Within r²SCAN+rVV10 on rev-vdW-DF2 geometries, an ordered monolayer of the thiol C12H23F3S (R-SH → RS* + H*, R = 12,12,12-trifluorododecyl, H* on a surface anion) on uncoated GaN(10-10) substrate (Γ = 4.06 molecules nm⁻², 2/cell) (remark: this kind of calculation missed its lab check; such changes were mostly too negative) is found to have a work function change upon coating (vacuum level shift, no band bending) of 0.81 eV. An ordered monolayer of the amine C10H6F17N (R-NH2 → RNH2*, R = 1H,1H,2H,2H-perfluorodecyl) on bare hexagonal La2O3(0001) (2.49 molecules per nm², 1 per cell) was studied in r²SCAN+rVV10 on rev-vdW-DF2 geometries (remark: this kind of calculation missed its lab check; such changes were mostly too negative), where its work function change upon coating (vacuum level shift, no band bending) equals -0.55 eV. An ordered monolayer of the thiol C18H38S (R-SH → RS* + ½ H2, R = octadecyl) on clean Ta(110) (Γ = 3.72 molecules nm⁻², 2/cell) was studied in rev-vdW-DF2 (remark: this kind of calculation missed its lab check; such changes were mostly too negative), where its work function change upon coating equals -2.14 eV. An ordered monolayer of the sulfonic acid C6H6O3S (R-SO3H → RSO3* + H*, R = phenyl, H* on a surface anion) on bare tetragonal SrTiO3(001), TiO2-ended (Γ = 2.2 molecules nm⁻², 2/cell) was studied in BEEF-vdW on rev-vdW-DF2 geometries (remark: this kind of calculation missed its lab check; such changes were mostly too negative), where its work function change upon coating (vacuum level shift, no band bending) equals 0.61 eV. An ordered monolayer of the thiol C6H6S (R-SH → RS* + ½ H2, R = phenyl) on clean Ni(111) (Γ = 4.81 molecules nm⁻², 2/cell) was studied in optB88-vdW on rev-vdW-DF2 geometries (remark: this kind of calculation missed its lab check; such changes were mostly too negative; noisy by about 0.05 eV), where its work function change upon coating equals -1.88 eV. An ordered monolayer of the thiol C8H18S (R-SH → RS* + ½ H2, R = octyl) on bare WC(0001), ending in W (Γ = 5.47 molecules nm⁻², 2/cell) was studied in BEEF-vdW on rev-vdW-DF2 geometries (remark: this kind of calculation missed its lab check; such changes were mostly too negative), where its work function change upon coating equals -2.29 eV. An ordered monolayer of the phosphonic acid C18H39O3P (R-PO(OH)2 → RPO3H* + H*, R = octadecyl, H* on a surface anion) on uncovered (110) surface of GeO2 with the rutile structure (Γ = 3.74 molecules nm⁻², 2/cell) was studied in r²SCAN+rVV10 on rev-vdW-DF2 geometries (remark: this kind of calculation missed its lab check; sensitive to the slab's thickness; such changes were mostly too negative; protons moved, so the layer isn't quite the equation's product), where its work function change upon coating (vacuum level shift, no band bending) equals -2.50 eV. Within rev-vdW-DF2, an ordered monolayer of the alkyne C6H10 (R-C≡CH → RCC* + ½ H2, R = butyl) on uncoated NiAl(110) substrate (Γ = 3.46 molecules nm⁻², 2/cell) (remark: this kind of calculation missed its lab check; such changes were mostly too negative) is found to have a work function change upon coating of -1.41 eV. An ordered monolayer of the carboxylic acid C12H22O2 (R-COOH → RCOO* + ½ H2, R = undec-10-enyl) on uncoated TiN(100) substrate (Γ = 3.74 molecules nm⁻², 1/cell) was studied in rev-vdW-DF2 (remark: this kind of calculation missed its lab check; such changes were mostly too negative), where its work function change upon coating equals 0.43 eV. An ordered monolayer of the phosphonic acid C6H7O3P (R-PO(OH)2 → RPO3H* + ½ H2, R = phenyl) on clean Rh(111) (Γ = 4.02 molecules nm⁻², 2/cell) was studied in optB88-vdW on rev-vdW-DF2 geometries (remark: this kind of calculation missed its lab check; such changes were mostly too negative; noisy by about 0.05 eV), where its work function change upon coating equals -1.67 eV. An ordered monolayer of the carboxylic acid C12H25NO2 (R-COOH → RCOO* + ½ H2, R = 11-aminoundecyl) on bare RuAl(110) (3.19 molecules per nm², 2 per cell) was studied in rev-vdW-DF2 (remark: this kind of calculation missed its lab check; r2SCAN+rVV10's magnetism here may be an artefact; such changes were mostly too negative), where its work function change upon coating equals -1.85 eV. Within rev-vdW-DF2, an ordered monolayer of the thiol C11H22S (R-SH → RS* + ½ H2, R = undec-10-enyl) on clean Au(111) (Γ = 5.49 molecules nm⁻², 2/cell) (remark: this kind of calculation missed its lab check; without the metal adatoms that real thiolates bind; such changes were mostly too negative; without the herringbone reconstruction) is found to have a work function change upon coating of -1.15 eV.